Simulation summary

Calculations on the reaction AlH3(N(CH3)3)* → AlH3* + N(CH3)3* on Al/Ni-terminated NiAl(110) precovered with 3.2 PF3 per nm² (0.94 nm² surface supercell) with harmonic transition-state theory on r2SCAN+rVV10//rev-vdW-DF2 (remark: the same calculation in rev-vdW-DF2 missed its lab check on clean surfaces' barriers; no saddle was found on the path; may be too fast, as any rise to the separated fragments isn't counted) yield a log10 of the forward rate coefficient in s⁻¹ at 200 °C of 4.6, a log10 of the forward rate coefficient in s⁻¹ at 300 °C of 6.6, a log10 of the forward rate coefficient in s⁻¹ at 400 °C of 8.0 and a log10 of the reactive sticking probability at 300 °C, assuming no blocking by the layer of 0.0. With harmonic transition-state theory on rev-vdW-DF2, we obtain for the surface reaction Al(CH3)3Cl* → Al(CH3)3* + Cl* over η2-CuAl(001) (Al/Cu termination, b < c < a setting) (remark: this method missed its lab check on barriers; the saddle has no imaginary mode on a rigid slab; an earlier saddle may be higher) a log10 of the forward rate coefficient in s⁻¹ at 200 °C of 10.5, a log10 of the forward rate coefficient in s⁻¹ at 300 °C of 10.6, a log10 of the forward rate coefficient in s⁻¹ at 400 °C of 10.7 and a common logarithm of the rate constant of the back reaction in s⁻¹ per site, at 300 °C and unit coverages of 8.5. With harmonic transition-state theory on optB88-vdW//rev-vdW-DF2, we obtain for the reaction HCHO* → HCO* + H* on Mo(110) precovered with 10.7 O per nm² (1.12 nm² cell) (remark: the same calculation in rev-vdW-DF2 missed its lab check on clean surfaces' barriers; the layer has a lower arrangement that the search missed) a log10 of the forward rate coefficient in s⁻¹ at 200 °C of 5.0, a log10 of the forward rate coefficient in s⁻¹ at 300 °C of 6.4 and a log10 of the forward rate coefficient in s⁻¹ at 400 °C of 7.5. With harmonic transition-state theory on rev-vdW-DF2, we obtain for the reaction NiCp2* → Ni(Cp)* + (Cp)* on Ni/Si-terminated NiSi(111) precovered with 3.9 I per nm² (1.54 nm² surface supercell) (remark: this method missed its lab check on clean surfaces' barriers; the layer rearranges into a higher form than its reference, and a lower one may exist; DFT didn't follow the whole path; may be too fast, as any rise to the separated fragments isn't counted) a log10 of the forward rate coefficient in s⁻¹ at 200 °C of 0.2, a log10 of the forward rate coefficient in s⁻¹ at 300 °C of 2.4 and a log10 of the forward rate coefficient in s⁻¹ at 400 °C of 4.0. With harmonic transition-state theory on optB88-vdW//rev-vdW-DF2, we obtain for the elementary step IrH(PF3)4* → Ir(PF3)4* + H* on O-covered Ir(111) with 5.0 preadsorbed O atoms per nm² (1.61 nm² surface supercell) (remark: the same calculation in rev-vdW-DF2 missed its lab check on clean surfaces' barriers; the saddle is mainly another motion than the bond's breaking) a log10 of the forward rate coefficient in s⁻¹ at 200 °C of 6.3, a log10 of the forward rate coefficient in s⁻¹ at 300 °C of 7.2 and a log10 of the forward rate coefficient in s⁻¹ at 400 °C of 7.8. Calculations on the elementary step Si3H8* ⟶ SiH3SiH2* + SiH3* on NiSi2(111) (Si termination) precovered with 7.8 CO/nm² (1.15 nm² surface supercell) with harmonic transition-state theory on r2SCAN+rVV10//rev-vdW-DF2 (remark: the same calculation in rev-vdW-DF2 missed its lab check on clean surfaces' barriers; the surface itself rearranges; the layer rearranges into a lower form than its reference; an adsorbed state may be short-lived; the layer has a lower arrangement that the search missed; counts from the reactant's rearranged layer; the top may be too high, as its layer is in a higher form than the reactant's; the layer is metastable; only an estimate, as no saddle converged) yield a log10 of the forward rate coefficient in s⁻¹ at 200 °C of -5.4, a log10 of the forward rate coefficient in s⁻¹ at 300 °C of -2.5 and a log10 of the forward rate coefficient in s⁻¹ at 400 °C of -0.4. With harmonic transition-state theory on r2SCAN+rVV10//rev-vdW-DF2, we obtain for the surface reaction chd(ads) → cyclo[CH2CHCHCHCHCH](ads) + H(ads) on Rh(100) (chd: 1,3-cyclohexadiene) (remark: the same calculation in rev-vdW-DF2 missed its lab check on barriers) a log10 of the forward rate coefficient in s⁻¹ at 200 °C of 12.3, a log10 of the forward rate coefficient in s⁻¹ at 300 °C of 12.4, a log10 of the forward rate coefficient in s⁻¹ at 400 °C of 12.6, a common logarithm of the rate constant of the back reaction in s⁻¹ per site, at 300 °C and unit coverages of 4.9 and a log10 of the probability of reaction per surface impingement from the gas at 300 °C of 0.0. With harmonic transition-state theory on r2SCAN+rVV10//rev-vdW-DF2, we obtain for the splitting of adsorbed dimethyl(cyclopentadienyl)aluminium into methyl(cyclopentadienyl)aluminium and CH3, all adsorbed, on the mixed Al/Rh termination of RhAl(110) (remark: the same calculation in rev-vdW-DF2 missed its lab check on barriers; an adsorbate's ring lies on the surface, and has nearly left its metal) a log10 of the forward rate coefficient in s⁻¹ at 200 °C of 11.8, a log10 of the forward rate coefficient in s⁻¹ at 300 °C of 12.0, a log10 of the forward rate coefficient in s⁻¹ at 400 °C of 12.1 and a common logarithm of the rate constant of the back reaction in s⁻¹ per site, at 300 °C and unit coverages of 9.1. With harmonic transition-state theory on optB88-vdW//rev-vdW-DF2, we obtain for decomposition of adsorbed SiI2(CH3)2 to adsorbed SiI2CH3 and adsorbed CH3 on the Cu(111) surface (remark: the same calculation in rev-vdW-DF2 missed its lab check on barriers; the path may rise further; only an estimate, as no saddle converged; further bonds break past the saddle) a log10 of the forward rate coefficient in s⁻¹ at 200 °C of 1.9, a log10 of the forward rate coefficient in s⁻¹ at 300 °C of 4.0, a log10 of the forward rate coefficient in s⁻¹ at 400 °C of 5.5 and a log10 of the probability of reaction per surface impingement from the gas at 300 °C of -5.7. With harmonic transition-state theory on rev-vdW-DF2, we obtain for the reaction CH3CH2OH* → CH3CH2O* + H* on Ru(0001) precovered with 1.9 (MeCp) per nm² (1.59 nm² cell) (remark: this method missed its lab check on clean surfaces' barriers) a log10 of the forward rate coefficient in s⁻¹ at 200 °C of 9.5, a log10 of the forward rate coefficient in s⁻¹ at 300 °C of 10.1, a log10 of the forward rate coefficient in s⁻¹ at 400 °C of 10.6 and a common logarithm of the rate constant of the back reaction in s⁻¹ per site, at 300 °C and unit coverages of 2.5. With harmonic transition-state theory on optB88-vdW//rev-vdW-DF2, we obtain for scission of W(CH3)6* into W(CH3)5* and CH3* on Si-terminated WSi2 (112) in its tetragonal form, precovered with 4.8 I atoms per nm² (1.24 nm² surface supercell) (remark: the same calculation in rev-vdW-DF2 missed its lab check on clean surfaces' barriers; the barrier may be too high, as the path starts above the reactants' lowest state; the surface itself rearranges; the layer rearranges into a higher form than its reference, and a lower one may exist; the path may rise further; only an estimate, as no saddle converged; may be too fast, as any rise to the separated fragments isn't counted) a log10 of the forward rate coefficient in s⁻¹ at 200 °C of 4.3, a log10 of the forward rate coefficient in s⁻¹ at 300 °C of 5.6, a log10 of the forward rate coefficient in s⁻¹ at 400 °C of 6.5 and a log10 of the reactive sticking probability at 300 °C, assuming no blocking by the layer of -6.6. With harmonic transition-state theory on rev-vdW-DF2, we obtain for the reaction Mo(cyclo[CCHCHCHCH])(Cp)* → Mo(Cp)* + cyclo[CCHCHCHCH]* on Mo/N-terminated β-Mo2N(001) (remark: this method missed its lab check on barriers; an adsorbate's ring lies on the surface, and has nearly left its metal; the saddle has no imaginary mode on a rigid slab; the barrier may be too low, as DFT didn't follow the whole path; the barrier may be far too high, as the path may not begin at the reactant's lowest pose) a log10 of the forward rate coefficient in s⁻¹ at 200 °C of -0.9, a log10 of the forward rate coefficient in s⁻¹ at 300 °C of 1.7 and a log10 of the forward rate coefficient in s⁻¹ at 400 °C of 3.5.